First-principles data

Within r²SCAN, AuNiO2 (C2/c) is found to have a mean distance from the Au site to its 2 nearest neighbours of 2.033 Å.
Within GGA-PBEsol, PdAu2F5 (C2/m) is found to have a mean distance from the Au site to its 2 nearest neighbours of 2.046 Å.
Within r²SCAN, As2AuCs4Cu (C2/m) is found to have a mean distance from the Au site to its 2 nearest neighbours of 2.505 Å.
C12H8AuN5O3 (C2) was studied in HSE06+D3, where its mean distance from the Au site to its 2 nearest neighbours equals 2.023 Å.